First-principles data

With PBEsol, we obtain for Al2O3: α-Al2O3 with 1 Hf, 2 O and 1 H added, and 1 Al removed, in charge state +2, structure 2e8664 an energy from the start of -0.81 eV.

With PBEsol, we obtain for SiO2: α-quartz with 1 N, 2 Na and 2 H added, and 1 O removed, in charge state +1, structure 1f75c6 an energy from the start of -2.54 eV.

With PBEsol, we obtain for Si: the Si(001) surface with 1 Al and 3 H added, structure a361eb an energy from the start of -1.40 eV.

With PBEsol, we obtain for In2O3: In2O3 with 4 F added and 1 O removed, in charge state −1, structure 26af9a an energy from the start of -0.07 eV.

Calculations on Ru: the Ru(0001) surface with 1 C and 3 O added, structure 8cd973 with r²SCAN yield an energy from the start of -0.68 eV.

Calculations on Cu: the Cu(100) surface with 1 Cu, 1 O and 1 H added, structure 645766 with PBEsol yield an energy from the start of -1.00 eV.

With PBEsol, we obtain for GaN: GaN with 2 C added and 1 N removed, structure 938499 an energy from the start of -0.59 eV.

Calculations on MoS2: monolayer MoS2 with 3 Mo removed, structure 05e8a1 with PBEsol yield an energy from the start of -0.12 eV.

With PBEsol, we obtain for HfO2: monoclinic HfO2 with 1 Ti added, and 1 Hf and 1 O removed, structure 07a7be an energy from the start of -0.30 eV.

With r²SCAN, we obtain for InP: InP with 1 P, 1 Si, 1 Zn and 1 H added, and 2 In removed, structure 4a8391 an energy from the start of -0.65 eV.

With PBEsol, we obtain for ZrO2: monoclinic ZrO2 with 3 O removed, in charge state +1, structure 5a2b0f an energy from the start of -0.17 eV.

Calculations on AlN: AlN with 1 C and 3 O added, and 1 Al and 2 N removed, in charge state −1, structure 89249f with PBEsol yield an energy from the start of -4.79 eV.

Calculations on BN: monolayer hexagonal BN with 3 C added and 2 N removed, structure 2b9934 with PBEsol yield an energy from the start of -5.15 eV.

Calculations on TiN: the TiN(001) surface with 3 O added, structure 2f8171 with PBEsol yield an energy from the start of -2.41 eV.

With PBEsol, we obtain for SiC: 4H-SiC with 2 C and 1 O added, and 1 Si removed, structure badfee an energy from the start of -2.59 eV.

Calculations on Ge: germanium with 1 B and 1 N added, and 3 Ge removed, in charge state −1, structure 2a10d7 with PBEsol yield an energy from the start of -0.39 eV.